When a (101)-oriented surface of HfSe$_{2}$I$_{2}$ (C2/m, monoclinic) is calculated with r2SCAN, the surface energy is 0.10 J/m^2.

When a (011)-oriented surface of Mg$_{40}$CdZn$_{7}$N$_{32}$ (Imm2, orthorhombic) is calculated with r2SCAN (remark: may be polar), the surface energy is 1.61 J/m^2.

When a (001)-oriented surface of Sr$_{8}$Zr$_{7}$RuO$_{24}$ (P$\bar{1}$, triclinic) is calculated with r2SCAN, the surface energy is 1.23 J/m^2.

We ran r2SCAN on a (150)-oriented surface of TaWB (Cmcm, orthorhombic) and found that its surface energy is 3.59 J/m^2.

We ran r2SCAN on a (1$\bar{1}$0)-oriented surface of Fe$_{4}$Al$_{3}$Si (P$\bar{1}$, triclinic) and found that its surface energy is 1.65 J/m^2.

When a (001)-oriented surface of LaMgNi$_{2}$ (Pnma, orthorhombic) (non-spin-polarized) is calculated with r2SCAN, the surface energy is 0.99 J/m^2.

When the (010) surface of PbCuF6 (P-1) is calculated with r2SCAN+U+rVV10 (remark: may be polar), the surface energy is 0.92 J/m^2.

When a (100)-oriented surface of PbTi$_{2}$SnO$_{6}$ (P4mm, tetragonal) is calculated with r2SCAN, the surface energy is 0.94 J/m^2.